Computed values

r²SCAN+SOC gives Zn substituting for Pt in Hf4PtPd [P4/mmm] (1 in 4) (remark: doubtful: it includes the strain energy of another functional's geometry) a substitutional energy of 1.80 eV.
SevenNet-0 (machine-learned potential) gives a neutral Hf-on-Al antisite (site 1 of 2) in HfZr12Al3 [P4/mmm] (32-atom cell, from the pure elements) a formation energy of 1.38 eV.
optPBE-vdW predicts that a sheet of WO2F2 (remark: doubtful) has a calculated largest gap near EF of 0.454 eV and a calculated E_LUMO − E_HOMO of 0.000 eV.
r²SCAN predicts that the (100) surface of Mg2ZnO3 [Cmc21] (14.7 Å film) has a calculated direct gap Eg,dir of 3.078 eV.
r²SCAN predicts that a neutral B interstitial in CrPd4Au4 [I4/mmm] (27-atom cell, from the pure elements) (remark: not the ground state; doubtful: it includes the strain energy of another functional's geometry) has a formation energy of 0.10 eV.
GGA-PBEsol gives WTiO₄ [Pmc2₁, no. 26] an average volume per atom of 16.4 A^3/atom.
HSE predicts that a neutral titanium vacancy in TiAl₇ [Fm3̄m, no. 225] (32-atom supercell, Ti-rich conditions) (remark: doubtful: it includes the strain energy of another functional's geometry) has a formation energy of 1.16 eV.
DFT-LDA predicts that a neutral O interstitial in Zr5CSb3 [P63/mcm] (36-atom cell) has a density of states within about 0.4 eV of the Fermi energy of 0.515 states/eV per atom.
r²SCAN gives Ti₃B₃N(0 0 1) surface [Cmcm, no. 63] (film thickness 4.5 Å) an E_surf of 3.36 J m-2.
optB88-vdW predicts that TaWN(101̄0) surface [P31m, no. 157] (film thickness 4.5 Å) has a density of states within about 0.2 eV of the Fermi energy of 1.013 states/eV per atom.
r²SCAN+SOC gives LaRuGe₃ [I4mm, no. 107] (remark: doubtful: it includes the strain energy of another functional's geometry) a formation energy from the elements of -0.66 eV/atom.
GGA-PBEsol predicts that a substitutional yttrium impurity at the tin site in kesterite-type CZTSe (substitution level 1/4) has a substitutional energy of -2.41 eV.
r²SCAN gives Fe substituting for Ni (site 4 of 5) in PtNi7Ge8 [Cm] (1 in 14) a lattice constant a of 10.74 angstrom, a unit cell dimension b of 6.910 angstrom, a length of lattice vector c of 5.896 angstrom, an average nearest-neighbor distance at the 10-coordinate dopant site of 2.567 angstrom and a volumetric strain based on volume per atom of -0.287 %.
SevenNet-0 (machine-learned potential) gives a substitutional beryllium impurity at the zinc site in Cu₂ZnSnS₄ (copper zinc tin sulfide) [I4̄, no. 82] (substitution level 1/4) a substitutional energy of -0.45 eV.
r²SCAN gives a substitutional zinc impurity at the copper site in ZrAuCu [P6̄m2, no. 187] (substitution level 1/12) a lattice constant a of 4.485 angstrom, a length of lattice vector c of 2.922 angstrom, an average nearest-neighbor distance at the 11-coordinate dopant site of 2.878 angstrom and a volumetric strain based on volume per atom of 0.148 %.
r²SCAN gives TiCo₂Al₅ [I4/mmm, no. 139] a density of states within about 0.4 eV of the Fermi energy of 0.431 states/eV per atom.